Simulation summary

PBE predicts that Ge2 Hf3 N8 Si1 in #6 (remark: doubtful: it includes the strain energy of another functional's geometry) has a mixing energy relative to GeSi2N4 and GeHf2N4 in the P21/m structure of 79.6 meV atom⁻¹.
HSE06 predicts that Ge1 Hf1 N4 Si1 in #11 (remark: doubtful: it includes the strain energy of another functional's geometry) has a mixing energy relative to GeSi2N4 and GeHf2N4 in the P21/m structure of 62.2 meV atom⁻¹.